DFT results

| Crystal | Symmetry | System | Method | Remark | Highest phonon wavenumber at q = 0 (without LO–TO splitting) [1/cm] |
|---|---|---|---|---|---|
| anti-CdI2-type dititanium monoxide | P-3m1, trigonal | -4.5% isotropic strain within the (0001) plane | PBE | without LO-TO splitting | 508 |